DFT results

PBEsol ΔSCF on r2SCAN+rVV10 geometries gives a surface Al atom (bonded to 3 O, and to Cl of the adsorbate; 0.4 Å above the adsorbate-free surface's top heavy atom; Al-O 1.72 to 1.76 Å, Al-adsorbate Cl 2.20 Å) beside intact adsorbed SnCl4 on pristine α-Al$_{2}$O$_{3}$(0001) (coverage 0.73 × 10¹⁴ cm⁻²) (remark: its lab check passed, but had no case like this; partly dissociated, with a bond stretched by over 18%; its calibration, in a metal, may not carry over; at best metastable, as a reacted form is lower) an Al 2p3/2 binding energy (referenced to the vacuum level of the adsorbate-free surface, calibrated to one measured line) of 78.27 eV.
ωB97M-V//r2SCAN+rVV10 gives the reaction Hf(py)2* + 4 F* → Hf vacancy + HfF4(py)2(g) (py = pyridine) at a top Hf atom (originally bonded to 6 F; already out on the surface, 6.3 Å from its lattice site) on fluorinated monoclinic HfO$_{2}$(-111) surface at a F coverage of 18.3 nm⁻² (with surface reconstruction, 1.31 nm² surface cell) (remark: not checked against measurements; crowded by its periodic images; the surface has many rebuilt forms, and lower ones may exist; the surface is metastable, as it has a lower form) a desorption energy of the volatile etch product of 3.92 eV.